crystal & system & theory & remark & direct multiphonon hole capture cross-section at room temperature, charge state -1 [cm²] \\
\hline
zinc blende gallium monophosphide & Ge_P center, net spin 1 μB at charge 0 and 0 μB at charge -1 & HISS + one-dimensional multiphonon theory with HSE06 coupling & from an extrapolated curve; near or past the s-wave limit, so it only shows fast capture; such values missed their lab check badly, and real capture can be far faster & 3.7e-13 \\